## tetragonal Cs3FeS4 (cesium iron sulfide) (I4/mmm)
PBEsol results
remark: not the ground state
formation energy from the elements: -0.66 eV/atom